DFT results

Crystal & Symmetry & Case & Functional & Remark & Result \\
\hline
LuInOSe$_2$ & P4/nmm & - & r2SCAN & - & min. optical phonon freq. at Γ (imag. as negative) 24.01 cm^-1 \\
CsLaTl$_2$I$_6$ & R3 & - & SevenNet-0 (machine-learned potential) & - & min. optical phonon freq. at Γ (imag. as negative) 17.96 cm^-1 \\
CdHg2ZnTe4 & P-4m2 & +2% biaxial strain in the (110) plane & HSE06 & - & min. optical phonon freq. at Γ (imag. as negative) 24.72 cm^-1 \\
TiHfAu & P4/nmm & - & PBEsol & - & min. optical phonon freq. at Γ (imag. as negative) 78.66 cm^-1; phonon-limited basal-plane resistivity at 300 K 57.27 micro-ohm cm; phonon-limited resistivity along the c axis at 300 K 140.4 micro-ohm cm; λ 0.994; electron mean free path at 300 K 1.793 nm \\
wurtzite zinc monoxide & P6$_3$mc & -1% (10$\bar{1}$0) biaxial strain & PET-OMAD-S (machine-learned potential) & - & min. optical phonon freq. at Γ (imag. as negative) 83.59 cm^-1 \\
Ag$_2$TiS$_3$ & Cmc2$_1$ & - & PBEsol & - & min. optical phonon freq. at Γ (imag. as negative) 42.95 cm^-1 \\
SrGa$_2$Ge$_2$ & P$\bar{3}$m1 & - & PBEsol & - & min. optical phonon freq. at Γ (imag. as negative) 34.07 cm^-1 \\
BeCd$_3$TeS$_3$ & R3m & in the BeHg$_3$TeS$_3$ lattice & PET-MAD-S 1.6 (machine-learned potential) & - & min. optical phonon freq. at Γ (imag. as negative) 48.70 cm^-1 \\
atokite (Pd$_3$Sn) & - & -0.75% (111) biaxial strain & PBEsol & - & min. optical phonon freq. at Γ (imag. as negative) 114.6 cm^-1 \\
AgCuBi & I4mm & on the lattice of AgCuIn & r2SCAN & doubtful: it relaxed to a cell whose proportions differ from the given one's by over 8% & min. optical phonon freq. at Γ (imag. as negative) 81.69 cm^-1 \\
titanium orthosilicate & F$\bar{4}$3m & -1.5% (001) biaxial strain & PBEsol & - & min. optical phonon freq. at Γ (imag. as negative) -58.86 cm^-1 \\
Ti4SiO & P2/m & - & PBEsol & - & min. optical phonon freq. at Γ (imag. as negative) 26.02 cm^-1 \\
Ti4AuSiN2 & P-6m2 & - & PBEsol & - & min. optical phonon freq. at Γ (imag. as negative) 84.73 cm^-1; phonon-limited basal-plane resistivity at 300 K 22.64 micro-ohm cm; phonon-limited resistivity along the c axis at 300 K 102.1 micro-ohm cm; λ 0.313; electron mean free path at 300 K 6.494 nm \\
IrAg5 & Cmmm & - & r2SCAN & - & min. optical phonon freq. at Γ (imag. as negative) 95.17 cm^-1 \\
Ti$_2$S & P6$_3$/mmc & in the Ti$_2$Se lattice & optB88-vdW & - & min. optical phonon freq. at Γ (imag. as negative) 106.3 cm^-1 \\
LaLiO$_2$ & R$\bar{3}$m & - & HSE06 & - & min. optical phonon freq. at Γ (imag. as negative) 171.9 cm^-1 \\